Calculated properties

compound	space group	case	functional	result
hexagonal B3 Re1 U1	P63/mmc	Zr replacing U, 1 out of 6	r2SCAN meta-GGA	cell length a 5.053 angstrom; length of lattice vector c 5.078 angstrom; mean dopant-site bond length (CN = 12) 2.638 angstrom; relative change in volume per atom -0.697 %
cubic Al1 N1 Y3	Pm-3m	Pb replacing Al, 1 out of 7	r2SCAN meta-GGA	cell length a 4.774 angstrom; mean dopant-site bond length (CN = 12) 3.412 angstrom; relative change in volume per atom 0.303 %
enargite-type Cu3PSe4	-	Zr replacing Cu (site 1 of 2), 1 out of 12	r2SCAN meta-GGA	cell length a 7.764 angstrom; cell parameter along the b axis 6.603 angstrom; length of lattice vector c 6.604 angstrom; mean dopant-site bond length (CN = 4) 2.573 angstrom; relative change in volume per atom 3.712 %
β′-TiCu4	-	Mo replacing Ti, 1 out of 6	r2SCAN meta-GGA	cell length a 5.734 angstrom; length of lattice vector c 3.751 angstrom; mean dopant-site bond length (CN = 12) 2.600 angstrom; relative change in volume per atom 0.131 %
hexagonal S3 Se1 Zn4	P63mc	-	r2SCAN meta-GGA	cell length a 3.857 angstrom; length of lattice vector c 25.25 angstrom
cubic Cr1 Ir3	Pm-3m	Al replacing Cr, 1 out of 8	GGA-PBEsol	cell length a 3.780 angstrom; mean dopant-site bond length (CN = 12) 2.707 angstrom; relative change in volume per atom 0.259 %
monoclinic Au6 Ti1 Zr1	C2/m	Na replacing Zr, 1 out of 4	r2SCAN meta-GGA	cell length a 8.796 angstrom; cell parameter along the b axis 4.297 angstrom; length of lattice vector c 8.535 angstrom; mean dopant-site bond length (CN = 12) 2.974 angstrom; relative change in volume per atom -0.151 %
rhombohedral Al2 In1 N4 Sc1	R-3m	P replacing N (site 4 of 5), x_P = 3.12%	r2SCAN meta-GGA	cell length a 3.081 angstrom; length of lattice vector c 60.48 angstrom; mean dopant-site bond length (CN = 6) 2.318 angstrom; relative change in volume per atom 2.378 %